First-principles data

Q: What does GGA-PBE give for a neutral Ti-on-Nb antisite defect (TiNb) in TiNb (space group Cmmm) (32-atom cell)?
A: The density of states within about 0.4 eV of the Fermi level is 1.729 states/eV per atom.

Task: estimate the GGA-PBE result for a substitutional Au impurity at the Cu site (AuCu) in MoIrCuAl$_6$ (space group Cm) (1 in 4).
Answer: density of states within about 0.4 eV of the Fermi level 0.442 states/eV per atom

Task: estimate the PBE+D3(BJ) result for the neutral Ge self-interstitial ($\mathrm{Ge_{i}}$) in ordered Ge$_{0.125}$Sn$_{0.875}$ (space group P$\bar{4}$3m) (32-atom cell).
Answer: density of states within about 0.4 eV of the Fermi level 0.231 states/eV per atom

Task: estimate the GGA-PBEsol result for the (10-10) surface of hcp Pt (space group P63/mmc) (4.8 Å film).
Answer: density of states within about 0.4 eV of the Fermi level 1.620 states/eV per atom

Q: What does GGA-PBEsol give for a substitutional Ga impurity at the Al site (GaAl) in cubic Laves phase CaAl$_2$ (1 in 16)?
A: The density of states within about 0.4 eV of the Fermi level is 0.509 states/eV per atom.

Q: What does r²SCAN give for ScIrAs (space group P$\bar{6}$2m)?
A: The density of states within about 0.4 eV of the Fermi level is 0.465 states/eV per atom.

Task: estimate the r²SCAN result for a substitutional O impurity at the C site (OC) in CrMoCN (space group P$\bar{6}$m2) (1 in 8).
Answer: density of states within about 0.4 eV of the Fermi level 0.448 states/eV per atom

Task: estimate the r²SCAN result for TiNbC2 (space group R-3m).
Answer: density of states within about 0.4 eV of the Fermi level 0.305 states/eV per atom

Task: estimate the GGA-PBE result for Ru$_3$Rh (space group P$\bar{6}$m2).
Answer: density of states within about 0.4 eV of the Fermi level 0.937 states/eV per atom

Q: What does GGA-PBE give for a substitutional Cu impurity at the Ni site (CuNi) in YNi$_2$Si$_2$ (space group I4/mmm) (25% Cu)?
A: The density of states within about 0.4 eV of the Fermi level is 0.512 states/eV per atom.

Q: What does SCAN give for AlB2-type zirconium diboride?
A: The density of states within about 0.4 eV of the Fermi level is 0.092 states/eV per atom.

Task: estimate the r2SCAN+D3(BJ)-ATM+SOC result for a substitutional Se impurity at the N site (SeN) in Ti$_2$CN (space group R$\bar{3}$m) (14.3% Se).
Answer: density of states within about 0.4 eV of the Fermi level 0.332 states/eV per atom

Task: estimate the r²SCAN result for a substitutional Hg impurity at the Si site (HgSi) in SiAl$_7$ (space group P4/mmm) (1 in 8).
Answer: density of states within about 0.4 eV of the Fermi level 0.379 states/eV per atom

Q: What does MS2 give for a substitutional Ag impurity at the Cu site (AgCu) in AlCu (space group R$\bar{3}$m) (1 in 16)?
A: The density of states within about 0.4 eV of the Fermi level is 0.308 states/eV per atom.

Q: What does GGA-PBEsol give for Ti$_3$CoAl$_4$ (space group P3m1)?
A: The density of states within about 0.4 eV of the Fermi level is 0.857 states/eV per atom.

Q: What does r²SCAN give for a neutral In monovacancy (VIn) (next to 4 As) in In$_2$GaAs$_2$Sb (space group P3m1) (24-atom cell)?
A: The density of states within about 0.4 eV of the Fermi level is 0.346 states/eV per atom.